{"formula": "Cd3 Se2 Te1", "sg": "No. 9", "case": "(010) surface plane, 7.6 Å thick film", "xc": "vdW-DF-cx", "theoretical bandgap [eV]": 1.3}
{"formula": "Ge2 La1 Mn3", "sg": "No. 194", "case": "(10-10) surface plane, 3.5 Å thick film", "xc": "PBEsol", "theoretical bandgap [eV]": 0.0}